First-principles data

strontium ruthenium carbide (SrRu2C2) (space group #70) by r²SCAN -> elastic modulus c11 256 GPa, elastic modulus c12 165 GPa, elastic modulus c13 166 GPa, elastic modulus c22 318 GPa, elastic modulus c23 113 GPa, elastic modulus c33 286 GPa
Al(OH)3 (space group P212121) by r²SCAN -> elastic modulus c44 79.9 GPa, elastic modulus c55 83.6 GPa, elastic modulus c66 110 GPa
calcium silver silicide (CaAgSi) (space group #44) by r²SCAN -> elastic modulus c11 153 GPa, elastic modulus c12 30.2 GPa, elastic modulus c13 43.8 GPa, elastic modulus c22 107 GPa, elastic modulus c23 41.6 GPa, elastic modulus c33 137 GPa
CaCoTeO6 (space group #5) by r2SCAN+U -> elastic modulus c44 48.3 GPa, elastic modulus c55 49.4 GPa, elastic modulus c66 75.2 GPa, elastic modulus c15 14.1 GPa, elastic modulus c25 -15.1 GPa, elastic modulus c35 1.7 GPa
strontium palladium copper germanide (Sr2Pd3CuGe4) (space group #115) by r²SCAN -> elastic modulus c11 145 GPa, elastic modulus c12 43.0 GPa, elastic modulus c13 65.1 GPa, elastic modulus c33 115 GPa, elastic modulus c44 40.2 GPa, elastic modulus c66 26.5 GPa
Fe3Co3Ni2 intermetallic (space group #71) by r²SCAN -> elastic modulus c44 39.3 GPa, elastic modulus c55 155 GPa, elastic modulus c66 169 GPa
barium platinum indium germanide (Ba2Pt6InGe) (space group #12) by r²SCAN -> elastic modulus c46 -5.9 GPa
Ca5Bi intermetallic (space group #65) by r²SCAN -> elastic modulus c44 18.7 GPa, elastic modulus c55 26.9 GPa, elastic modulus c66 20.3 GPa
Ti2Nb3Zn2 intermetallic (space group #12) by r²SCAN -> elastic modulus c44 46.3 GPa, elastic modulus c55 49.9 GPa, elastic modulus c66 41.3 GPa, elastic modulus c15 -10.3 GPa, elastic modulus c25 7.7 GPa, elastic modulus c35 -1.3 GPa
Sr2Ca6Au intermetallic (space group #225) by r²SCAN -> elastic modulus c11 22.0 GPa, elastic modulus c12 15.3 GPa, elastic modulus c44 12.8 GPa
nickel phosphide (Ni3P2) (space group #12) by r²SCAN -> elastic modulus c11 315 GPa, elastic modulus c12 150 GPa, elastic modulus c13 156 GPa, elastic modulus c22 298 GPa, elastic modulus c23 132 GPa, elastic modulus c33 219 GPa
C10H8N6 (space group #4) by r2SCAN+rVV10 -> elastic modulus c46 0.4 GPa